Calculated properties

According to r²SCAN, oxygen interstitial near the heterointerface of an amorphous HfO₂ film on amorphous In₂O₃ (0.0 Å into the amorphous HfO2 from interface 1, bonded to 1 Hf + 2 O at charge +2, bonded to 2 Hf + 1 In at charge -2) (remark: one site in one model; the same calculation in HSE06 missed its lab check) has an E_t − E_v (+1/0), a-In₂O₃ of 0.23 eV and an E_t − E_v (0/-2), a-In₂O₃ of 0.99 eV.